DFT results

Task: estimate the PBEsol result for a (0001)-oriented film of Co (about 10 Å thick).
Answer: electronic DOS in a window of about ±0.2 eV centered on the Fermi energy 0.989 states/eV per atom, spin polarization ratio near the Fermi energy -67.71 % and largest atomic spin magnetic moment 1.761 μB

Task: estimate the PBEsol+SOC result for C5Hf3W3 in #8.
Answer: electronic DOS in a window of about ±0.4 eV centered on the Fermi energy 0.359 states/eV per atom

Q: What does LAK give for substitutional I on the Se site (site 2 of 3) in a sheet of Mo2S5Se3W2 (11.1% I) (remark: doubtful)?
A: The EA is 3.66 eV.

Task: estimate the PBE result for a neutral Si-on-C antisite (next to 1 Hf and 3 Si) in HfSiC2 in P63mc (under +0.8% of biaxial strain in the (0001) plane (on the ordered crystal's own axes), 32-atom cell, from the pure elements) (remark: doubtful: it includes the strain energy of another functional's geometry).
Answer: formation energy 1.02 eV

Q: What does r2SCAN give for AsGa2In2N8Sc3 in #6?
A: The calculated density is 5.214 g/cm^3, the mean nearest-neighbour distance is 2.032 Å, the unit-cell parameter a is 6.147 Å, the b is 3.509 Å, the lattice constant c is 10.20 Å and the lattice parameter β (conventional cell) is 90.31 °.

Q: What does HSE06@PBE give for a (11-20) slab of Al3GaN4 in #156 (4.7 Å film)?
A: The EA is 3.32 eV.

Q: What does HSE06@PBE give for a (010) slab of AlGaInSb3 in #44 (8.9 Å film)?
A: The calculated lowest direct bandgap is 1.143 eV.

Q: What does PET-OMat-S (machine-learned potential) give for substitutional Pd in fcc Ir (1 in 27)?
A: The substitutional energy is 0.42 eV.